Compound, Case, Functional, Remark, Binding energy E_b of the ruthenium 3d5/2 level with respect to the Fermi energy after calibration to one experimental line [eV], Ru 3d5/2 CLS relative to the substrate component [eV]
Ru(0001) surface with a 1/4 ML p(2×2) oxygen adlayer in hcp hollow sites, "surface Ru atom (bonded to 9 Ru, and to O of the adsorbate; 1.2 Å below the adsorbate-free surface's top heavy atom) beside reacted SOCl2 (split into OS (on Ru) and 2 × Cl (on Ru)), surface coverage 0.99 nm⁻²", PBEsol ΔSCF on r2SCAN+rVV10 geometries, other products may be lower, 279.81, -0.18